Calculated properties

Calculations on a native oxygen interstitial in (H3O)LiSO4 (No. 33) with DFT-HSE06 yield a transition level above valence band (-1/-2) of 4.54 eV and a transition level below conduction band (-1/-2) of 3.15 eV.
With DFT-HSE06, we obtain for a complex of a titanium substitutional on silicon and a silicon-on-nitrogen antisite in β-Si3N4 a transition level above valence band (0/-2) of 4.02 eV and a transition level below conduction band (0/-2) of 1.75 eV.
With PBE0, we obtain for a complex of an aluminum-site vacancy and a magnesium substitutional on aluminum in wurtzite AlN (remark: Mg_Al–v_Al(+2) can rearrange into a lower defect; the host may rearrange around Mg_Al–v_Al(+2); Mg_Al–v_Al can rearrange into a lower defect) a transition level above valence band (+2/0) of 0.73 eV.
With DFT-HSE06, we obtain for the hydrogen interstitial in alpha-Bi2O2(SeO3) (No. 39) a transition level above valence band (+1/-1) of 3.03 eV and a transition level below conduction band (+1/-1) of 1.03 eV.